Computed values

Formula  Case  Theory  Remark  Energy of formation for net charge +1 with the electron chemical potential at the VBM [eV]  Energy of formation for net charge -1 with the electron chemical potential at the VBM [eV]  Defect formation energy with EF halfway between the VBM and CBM [eV]
romarchite (SnO)  fluorine at an interstitial site, under the most favourable growth conditions for the dopant, Δμ_F = -3.67 eV relative to the elemental phase  r2SCAN+rVV10 with HSE06 band edges  an unsure finite-size correction; a lower state may be missing; not checked against measurements  0.98  1.34  1.12